* amorphous InGaZnO4, Zn atom (with a share of the trapped electrons; neighbours O at 1.96, 1.97 and 1.97 Å; nearest metal In at 2.73 Å; 2.45 Å from the defect) at interstitial H (charge -1; as a hydroxyl; nearest metals Zn at 2.4 Å, Zn at 2.6 Å, In at 2.8 Å, In at 2.8 Å and In at 2.9 Å): r2SCAN ΔSCF (remark: not checked against measurements; a learned potential made the glass; it may ionize in a larger cell; metals trap two of the electrons, and in HSE06 such forms are almost never as stable as charge +1; without the cell's charged background, about 0.2 eV higher per unit of positive charge) Zn 2p binding energy relative to the average for zinc in the defect-free film -0.65 eV
* a-InZnO (In:Zn = 1:3), Zn atom (neighbours O at 1.93, 2.04, 2.12 and 2.15 Å; H at 1.77 Å; nearest metal Zn at 2.66 Å; 1.77 Å from the defect) at interstitial H (charge -1; as H on metal; nearest metals Zn at 1.8 Å, Zn at 1.9 Å, In at 2.1 Å, Zn at 2.9 Å and Zn at 3.0 Å): r2SCAN ΔSCF (remark: not checked against measurements; a learned potential made the glass; usually not the lowest form at this charge; without the cell's charged background, about 0.2 eV higher per unit of positive charge) Zn 2p binding energy relative to the average for zinc in the defect-free film -0.09 eV
* a-InGaZnO (In:Ga:Zn = 1:3:6), Zn atom (neighbours O at 1.94, 1.97, 1.99 and 2.02 Å; nearest metal Ga at 2.86 Å; 2.21 Å from the defect) at interstitial H (charge +1; as a hydroxyl; nearest metals Zn at 2.2 Å, Zn at 2.4 Å, Zn at 2.4 Å, Ga at 2.6 Å and Zn at 2.8 Å): r2SCAN ΔSCF (remark: not checked against measurements; a learned potential made the glass; includes a lasting rearrangement of the glass; without the cell's charged background, about 0.2 eV higher per unit of positive charge) Zn 2p binding energy relative to the average for zinc in the defect-free film 0.56 eV
* wurtzite ZnO (P63mc), S on O's site next to interstitial Li, charge +1, atom: Zn with 3 O at 1.90 to 2.03 Å, 1 S at 2.27 Å and 1 Li at 2.45 Å, 2.3 Å from the defect: r2SCAN ΔSCF (remark: such values missed their lab check, which had only other elements) Zn 2p core-level shift (CLS) referenced to the ideal bulk crystal 0.86 eV, initial-state Zn 2p binding-energy shift with respect to the pristine crystal 1.25 eV, final-state contribution to the Zn 2p core-level shift relative to the perfect crystal -0.39 eV
* a-InGaZnO (In:Ga:Zn = 1:3:2), Zn atom (neighbours O at 1.85, 1.90 and 1.93 Å; nearest metal Ga at 3.11 Å; 2.38 Å from the defect) at interstitial H (charge +1; as a hydroxyl; nearest metals Zn at 2.4 Å, Ga at 2.4 Å, In at 2.7 Å, Zn at 3.1 Å and In at 3.1 Å): HSE06 ΔSCF on r2SCAN geometries (remark: not checked against measurements; a learned potential made the glass; without the cell's charged background, about 0.2 eV higher per unit of positive charge) Zn 2p binding energy relative to the average for zinc in the defect-free film 0.93 eV
* a-InGaZnO (In:Ga:Zn = 3:1:2), Zn atom (neighbours O at 1.89, 1.99, 2.02 and 2.06 Å; nearest metal Zn at 2.90 Å), undefected host, quenched structure no. 1: r2SCAN ΔSCF (remark: not checked against measurements; a learned potential made the glass) Zn 2p binding energy relative to the average for zinc in the defect-free film 0.19 eV
* amorphous In-Ga-Zn oxide (In:Ga:Zn = 2:2:1), Zn atom (neighbours O at 1.90, 1.94, 1.97 and 2.01 Å; nearest metal Ga at 2.67 Å; 2.49 Å from the defect) at interstitial H (charge +1; as a hydroxyl; nearest metals Zn at 2.3 Å, Zn at 2.5 Å, In at 2.7 Å, Ga at 2.9 Å and Ga at 3.0 Å): HSE06 ΔSCF on r2SCAN geometries (remark: not checked against measurements; a learned potential made the glass; includes a lasting rearrangement of the glass; without the cell's charged background, about 0.2 eV higher per unit of positive charge) Zn 2p binding energy relative to the average for zinc in the defect-free film 0.34 eV
* a-InGaZnO (In:Ga:Zn = 1:1:4), Zn atom (neighbours O at 1.97, 1.97, 2.03 and 2.06 Å; nearest metal In at 3.07 Å), undefected host, quenched structure no. 2: HSE06 ΔSCF on r2SCAN geometries (remark: not checked against measurements; a learned potential made the glass) Zn 2p binding energy relative to the average for zinc in the defect-free film 0.20 eV
* a-GaZnO (Ga:Zn = 1:2), Zn atom (neighbours O at 1.92, 1.99 and 2.02 Å; H at 1.64 Å; nearest metal Zn at 2.90 Å; 1.64 Å from the defect) at interstitial H (charge -1; as H on metal; nearest metals Zn at 1.6 Å, Zn at 1.7 Å, Zn at 2.9 Å, Ga at 3.0 Å and Zn at 3.2 Å): HSE06 ΔSCF on r2SCAN geometries (remark: not checked against measurements; a learned potential made the glass; usually not the lowest form at this charge; without the cell's charged background, about 0.2 eV higher per unit of positive charge) Zn 2p binding energy relative to the average for zinc in the defect-free film 0.29 eV
* a-InZnO (In:Zn = 1:2), Zn atom (neighbours O at 1.95, 2.00 and 2.06 Å; H at 1.60 Å; nearest metal Zn at 2.71 Å; 1.6 Å from the defect) at an O vacancy holding one H (charge -1; as H on metal; the missing O was bonded to 1 In and 3 Zn; nearest metals In at 1.9 Å, Zn at 1.9 Å, Zn at 2.3 Å, Zn at 2.4 Å and Zn at 3.6 Å): r2SCAN ΔSCF (remark: not checked against measurements; a learned potential made the glass; it may ionize in a larger cell; metals trap two of the electrons, and in HSE06 such forms are almost never as stable as charge +1; without the cell's charged background, about 0.2 eV higher per unit of positive charge) Zn 2p binding energy relative to the average for zinc in the defect-free film 0.28 eV
* amorphous In-Ga-Zn oxide (In:Ga:Zn = 4:1:1), Zn atom (with a share of the trapped electrons; neighbours O at 1.93, 1.94 and 2.15 Å; nearest metal In at 2.64 Å; 1.76 Å from the defect) at an O vacancy holding one H (charge -1; as H on metal; the missing O was bonded to 2 In, 1 Ga and 1 Zn; nearest metals Zn at 1.8 Å, In at 1.8 Å, Zn at 2.5 Å, In at 2.7 Å and In at 3.5 Å): LAK ΔSCF on r2SCAN geometries (remark: not checked against measurements; a learned potential made the glass; it may ionize in a larger cell; metals trap two of the electrons, and in HSE06 such forms are almost never as stable as charge +1; without the cell's charged background, about 0.2 eV higher per unit of positive charge) Zn 2p binding energy relative to the average for zinc in the defect-free film -0.29 eV
* a-InZnO (In:Zn = 1:1), Zn atom (neighbours O at 1.91, 1.97, 2.07 and 2.08 Å; nearest metal Zn at 2.89 Å; 2.45 Å from the defect) at interstitial H (charge +1; as a hydroxyl; nearest metals Zn at 2.5 Å, Zn at 2.6 Å, Zn at 2.6 Å, Zn at 2.7 Å and Zn at 2.7 Å): r2SCAN ΔSCF (remark: not checked against measurements; a learned potential made the glass; the structure isn't a minimum in HSE06; includes a lasting rearrangement of the glass; without the cell's charged background, about 0.2 eV higher per unit of positive charge) Zn 2p binding energy relative to the average for zinc in the defect-free film 0.21 eV
* bilayer of a-HfO<sub>2</sub> on top of a-InGaZnO<sub>4</sub>, Zn atom (bonded to 5 O at 1.96 to 2.27 Å; 2.7 Å from the defect's centre; 0.3 Å into the amorphous InGaZnO4 from the interface) at an O vacancy with added H (charge +3; 0.2 Å into the amorphous InGaZnO4 from the interface) in a stack: HSE06 ΔSCF (remark: atoms' shifts narrowly missed their lab check; one small model of the interface; includes a wider rearrangement of the stack; atoms move off their sites; the passivant doesn't stay bonded at the defect) defect-induced shift in the Zn 2p binding energy of the same atom 0.20 eV
* a-InGaZnO (In:Ga:Zn = 4:2:3), Zn atom (neighbours O at 1.87, 1.97, 2.03 and 2.05 Å; nearest metal Zn at 2.76 Å), undefected host, quenched structure no. 2: LAK ΔSCF on r2SCAN geometries (remark: not checked against measurements; a learned potential made the glass) Zn 2p binding energy relative to the average for zinc in the defect-free film 0.09 eV
* amorphous In-Ga-Zn oxide (In:Ga:Zn = 1:1:2), Zn atom (neighbours O at 1.90, 1.94, 1.95 and 2.10 Å; nearest metal Zn at 2.92 Å), defect-free, quenched sample 1: HSE06 ΔSCF on r2SCAN geometries (remark: not checked against measurements; a learned potential made the glass) Zn 2p binding energy relative to the average for zinc in the defect-free film 0.06 eV
* model 2 of an amorphous SiO<sub>2</sub> film on amorphous InGaZnO<sub>4</sub>, Zn atom (bonded to 3 O at 1.86 to 1.91 Å; 0.9 Å into the amorphous InGaZnO4 from the interface) in a stack: HSE06 ΔSCF (remark: atoms' shifts narrowly missed their lab check; one small model of the interface) Zn 2p CLS vs. mean BE inside a-InGaZnO<sub>4</sub> 1.33 eV
* a-InZnO (In:Zn = 2:1), Zn atom (neighbours O at 1.89, 1.97, 1.99 and 2.12 Å; nearest metal In at 3.10 Å), undefected host, quenched structure no. 2: LAK ΔSCF on r2SCAN geometries (remark: not checked against measurements; a learned potential made the glass) Zn 2p binding energy relative to the average for zinc in the defect-free film -0.26 eV
* bilayer of a-HfO<sub>2</sub> on top of a-In<sub>3</sub>GaZn<sub>2</sub>O<sub>8</sub>, Zn atom (bonded to 3 O at 1.91 to 2.01 Å and 1 N at 2.07 Å; bonded to the added N; 1.4 Å into the amorphous In3GaZn2O8 from the interface) at N on O's site with added H (charge 0; 2.4 Å into the amorphous In3GaZn2O8 from the interface) in a stack: r2SCAN ΔSCF on HSE06 geometries (remark: atoms' shifts narrowly missed their lab check; one small model of the interface; a lower structure may be missing) defect-induced shift in the Zn 2p binding energy of the same atom 0.16 eV
* a-InGaZnO (In:Ga:Zn = 1:2:1), Zn atom (neighbours O at 1.94, 2.01 and 2.04 Å; H at 1.67 Å; nearest metal Ga at 2.85 Å; 1.67 Å from the defect) at interstitial H (charge -1; as H on metal; nearest metals Zn at 1.7 Å, Ga at 1.9 Å, Ga at 2.5 Å, Ga at 2.8 Å and Zn at 3.1 Å): HSE06 ΔSCF on r2SCAN geometries (remark: not checked against measurements; a learned potential made the glass; usually not the lowest form at this charge; includes a lasting rearrangement of the glass; without the cell's charged background, about 0.2 eV higher per unit of positive charge) Zn 2p binding energy relative to the average for zinc in the defect-free film 0.28 eV